First-principles data

Task: estimate the DFT-PBEsol result for wurtzite GaN alloyed with Zn and Ti at 8.33% and 8.33% of the cation sites, respectively (Ga40Zn4Ti4N48 SQS (one configuration), (0001) film strained biaxially by 0%, homogeneous +P to -P or reverse switching through the layered hexagonal structure) (remark: the same calculation in r2SCAN+rVV10 missed its lab check; real films switch at far lower fields).
Answer: intrinsic coercive field from the path's steepest slope (forward) 35.4 MV/cm and intrinsic coercive field from the path's steepest slope (backward) 34.8 MV/cm

Task: estimate the DFT (LDA) result for orthorhombic Pca2₁ ZrO2 (film orientation (101), biaxial strain -3%, switching mode uniform, path via Pbcm with O through the cation planes) (remark: the same calculation in r2SCAN+rVV10 missed its lab check; real films switch at far lower fields).
Answer: intrinsic coercive field from the path's steepest slope (forward) 11.2 MV/cm and intrinsic coercive field from the path's steepest slope (backward) 11.2 MV/cm

Q: What does DFT-r2SCAN give for polar orthorhombic Hf0.75Zr0.25O2 (space group 29) with cation-site Sc at 12.5% and compensating O vacancies on 3.12% of the O sublattice (all stresses relaxed to zero, one SQS model Hf21Zr7Sc4O62, homogeneous (not domain-wall) switching with polar and spacer layers swapped) (remark: the same calculation in r2SCAN+rVV10 missed its lab check; real films switch at far lower fields)?
A: The intrinsic coercive field from the path's steepest slope (forward) is 6.9 MV/cm and the intrinsic coercive field from the path's steepest slope (backward) is 5.5 MV/cm.

Task: estimate the DFT-r2SCAN result for wurtzite AlN with Sr on 8.33% of the cation sites and Si on 8.33% of the cation sites (stress-free, one quasi-random Al40Sr4Si4N48 cell, uniform polarization reversal through the layered hexagonal structure) (remark: the same calculation in r2SCAN+rVV10 missed its lab check; real films switch at far lower fields).
Answer: intrinsic coercive field from the path's steepest slope (forward) 39.0 MV/cm and intrinsic coercive field from the path's steepest slope (backward) 39.6 MV/cm

Task: estimate the DFT (LDA) result for hexagonal wurtzite ZnO with 8.33% anion-site S doping (stress-free Zn48O44S4 supercell, coherent polarization reversal via the layered hexagonal structure) (remark: the same calculation in r2SCAN+rVV10 missed its lab check; real films switch at far lower fields).
Answer: intrinsic coercive field from the path's steepest slope (forward) 24.2 MV/cm and intrinsic coercive field from the path's steepest slope (backward) 24.3 MV/cm

Task: estimate the DFT-r2SCAN result for wurtzite AlN alloyed with Sr and Sn at 12.5% and 12.5% of the cation sites, respectively (zero stress, one Al36Sr6Sn6N48 SQS supercell, coherent switching path through the planar layered-hexagonal structure) (remark: the same calculation in r2SCAN+rVV10 missed its lab check; real films switch at far lower fields).
Answer: intrinsic coercive field from the path's steepest slope (forward) 41.5 MV/cm and intrinsic coercive field from the path's steepest slope (backward) 42.7 MV/cm

Task: estimate the DFT (LDA) result for In-doped wurtzite Zn0.67Mg0.33O with In on 8.33% of cation sites and charge-compensating vacancies on 4.17% of cation sites (zero stress, one Zn26Mg16In4O48 SQS supercell, coherent switching path through the planar layered-hexagonal structure) (remark: the same calculation in r2SCAN+rVV10 missed its lab check; real films switch at far lower fields).
Answer: intrinsic coercive field from the path's steepest slope (forward) 3.1 MV/cm and intrinsic coercive field from the path's steepest slope (backward) 3.0 MV/cm

Task: estimate the r2SCAN+rVV10 result for Pca2₁ HfO2 with Al on 6.25% and Nb on 6.25% of the cation sites (uniform switching through the tetragonal structure, (001) film, ε_biax = 0%, one quasirandom Hf28Al2Nb2O64 cell) (remark: this method missed its lab check; the tetragonal structure is distorted; real films switch at far lower fields).
Answer: intrinsic coercive field from the path's steepest slope (forward) 14.0 MV/cm and intrinsic coercive field from the path's steepest slope (backward) 14.3 MV/cm